Computed values

With ωB97X-D3(BJ), we obtain for the gas-phase protolysis Mo(CH2CHCH2)Cp(CO)2 + HBr → MoCpBr(CO)2 + CH3CHCH2 a reacting Mo-C bond length in reactant 1 of 2.20 Å, a Mo–C Mayer bond order in the first reactant (reacting bond) of 1.98, a q(Mo) (Hirshfeld, reactant 1) of 0.38 e, a separation between the H and Br atoms of the second reactant's reacting bond of 1.42 Å and a H–Br Mayer bond order in the second reactant (reacting bond) of 0.99.
With ωB97X-D3(BJ), we obtain for the post-reaction complex of the ligand exchange Mo(CH2CHCH2)4 + AlH3 → MoH(CH2CHCH2)3 + AlH2(CH2CHCH2) in the gas phase (singlet) a r(Mo–C) of the scissile bond of 4.17 Å, a Mayer bond order (MBO) of the Mo–C bond cleaved during the reaction of 0.02, a r(Al–H) of the scissile bond of 1.71 Å, a Mayer bond order (MBO) of the Al–H bond cleaved during the reaction of 0.44, a Mo–H distance (bond formed in the reaction) of 1.78 Å and a Mo-H Mayer bond order (bond formed by the reaction) of 0.50.